Simulation summary

OsTiLiSi (F-43m) by GGA-PBE → D<sub>calc</sub> 8.43 g cm⁻³, atomization energy per atom 5.47 eV atom⁻¹, DOS(E<sub>F</sub>) 1.15 per eV per atom
NaLiMnO3 (C2/m) by r²SCAN+U → D<sub>calc</sub> 3.95 g cm⁻³, formation energy with respect to competing phases 15 meV atom⁻¹
MgMn6Zn2Sn4 (Amm2) by r²SCAN → D<sub>calc</sub> 6.75 g cm⁻³, atomization energy per atom 2.88 eV atom⁻¹, DOS(E<sub>F</sub>) 0.576 per eV per atom
Zr<sub>4</sub>Rb<sub>2</sub>O<sub>9</sub> (R-3m) by r²SCAN → D<sub>calc</sub> 4.84 g cm⁻³, atomization energy per atom 6.56 eV atom⁻¹